Computed values

## Mo-doped MgZnO2 (Pmc2₁), 6.25% Mo_Mg, 1.3×10²¹ cm⁻³, ordered alloy, periodic array of neutral dopants, at the undoped r2SCAN lattice, site symmetry 1, no spin-orbit coupling
LAK on r²SCAN geometries results
remark: the same calculation in HSE06 missed its lab check; another form is close in energy, and other methods may prefer it
optical effective mass along a (undoped host with as many electrons in rigid bands): 0.496 m_e
optical effective mass along b (undoped host with as many electrons in rigid bands): 0.514 m_e
optical effective mass along c (undoped host with as many electrons in rigid bands): 0.505 m_e